Computed values

With PET-OMat-S (machine-learned potential), we obtain for Al<sub>6</sub>Fe<sub>4</sub>ReMn [No. 12] a shear modulus (VRH average) of 55.77 GPa, a VRH-averaged elastic modulus E of 150.1 GPa, a Γ-point frequency of the computational cell's topmost phonon branch of 407.0 cm-1, a Voigt-Reuss-Hill Poisson ratio ν<sub>VRH</sub> of 0.345, a v<sub>L</sub> (polycrystal) of 5.862 km s⁻¹ and a transverse sound velocity v<sub>t</sub> of the polycrystalline aggregate of 2.849 km s⁻¹.